Simulation summary

Within EAM (force field), the (111) face of Cu (copper) in Fm3̄m (16.4 Å film) is found to have a specific surface energy of 1.2 J m-2. Measurements on Cu (Fm-3m) find a mean surface energy of 1.67 J/m² (solid-vapour, used for boundary data at 1065 C).
Within DFT-PBEsol, Cs3KTl4O4 in P1 is found to have a volume of 27 A^3/atom.
alpha-magnesium hydride was studied in PET-OMat-S (machine-learned potential), where its B_0 equals 50 GPa. In the lab, it shows a bulk modulus of 45 GPa (TiO2 type).
Within PBE+D3(BJ), Cl substituting for S (next to 3 Ta) in TaMoS4 in P-6m2 (under -1% of biaxial strain in the (0001) plane, 6.25% Cl) is found to have a density of states N(E) averaged over approximately E_F ± 0.4 eV of 0.246 states/eV per atom.